First-principles data

According to TASK on r2SCAN geometries, Al-site-doped AlAs (F-43m) with 3.4×10²⁰ Mg atoms per cm³ (1.56% of that sublattice) (neutral dopants in a periodic supercell, undoped r2SCAN lattice parameters, without SOC) (remark: not checked against measurements) has a calculated band gap of the undoped host of 2.451 eV.